DFT results

## Zr2Mo3WO16 (space group P1), -1% biaxial strain in the (001) plane
r2SCAN results
remark: doubtful
electron band mass: 1.81 m0

## Bi2WO6 (space group Aea2), -1% biaxial strain in the (100) plane
HSE06 results
remark: doubtful
electron band mass: 1.91 m0

## cubic iridium bismuth selenide (IrBiSe) (space group P2₁3), +0.8% strain applied along the [111] axis
r2SCAN results
electron band mass: 0.34 m0

## monoclinic C₇H₅IO₂ (space group P2₁), P = 4.5 GPa
r2SCAN+D3(BJ) results
remark: doubtful
electron band mass: 1.81 m0

## rhombohedral magnesium cadmium sulfide (MgCd₆S₇) (space group R3m), +1.5% biaxial strain in (0001), no Poisson relaxation
r2SCAN results
electron band mass: 0.17 m0

## monoclinic Al₆AsP₅ (space group Cm), -1% strain applied along the [001] axis
PBEsol results
electron band mass: 0.32 m0

## LaLuAl2O6 (space group R32)
PBEsol results
electron band mass: 1.69 m0

## monoclinic K₂TiBr₄I₂ (space group C2/m), P = 6 GPa
MVS results
remark: doubtful
electron band mass: 1.24 m0

## CaPbTeO6 (space group P312)
PBEsol results
electron band mass: 0.38 m0

## triclinic C₁₄H₁₂N₂S₄ (space group P1̄), P = 2 GPa
TASK results
remark: doubtful
electron band mass: 2.23 m0

## tetragonal magnesium tantalum oxide (MgTa₂O₆) (space group P4₂/mnm), +1.5% strain applied along the [110] axis
HSE06 results
electron band mass: 1.58 m0

## rhombohedral C₄Cl₃CoO₄Ge (space group R3)
LDA+U results
electron band mass: 3.55 m0

## BaMn2O8 (space group P-3m1)
HSE06+D3(BJ) results
electron band mass: 1.55 m0

## tetragonal Na₂CaSiSe₄ (space group I4̄2m)
MVS results
electron band mass: 0.52 m0

## NiAs-type MgTe (space group P6₃/mmc), +1% strain applied along the [11̄00] axis
GLLB-SC results
electron band mass: 0.32 m0

## triclinic C₂₂H₁₂O₄ (space group P1̄)
r2SCAN+D3(BJ) results
remark: doubtful: two programs disagree under rVV10
electron band mass: 2.78 m0

## triclinic C₁₆H₄Br₄N₄ (space group P1̄), biaxially strained by +3.6% in the (100) plane
HSE06+D3 results
electron band mass: 3.40 m0

## Ag2HfSe3 (space group C2/m), at 1 GPa
PBEsol results
remark: doubtful
electron band mass: 1.95 m0

## trigonal BaMg₂P₂O₈ (space group P3̄), biaxially strained by -2% in the (0001) plane
HSE06 results
electron band mass: 0.51 m0

## monoclinic C₇H₄I₂Se (space group P2₁/m)
MS-PBEl results
remark: doubtful
electron band mass: 1.64 m0

## monoclinic In₂AlP₂As (space group Cm), constrained to the In₂GaP₂As lattice
HSE06 results
electron band mass: 0.11 m0

## tetragonal beryllium copper iodide (BeCu₂I₄) (space group I4̄2m)
LDA results
electron band mass: 0.24 m0

## trigonal TlMgSbBr₆ (space group P312), P = 2 GPa
PBEsol results
electron band mass: 0.92 m0

## triclinic niobium iodide (NbI₅) (space group P1̄), P = 4 GPa
rev-vdW-DF2 results
remark: doubtful
electron band mass: 1.41 m0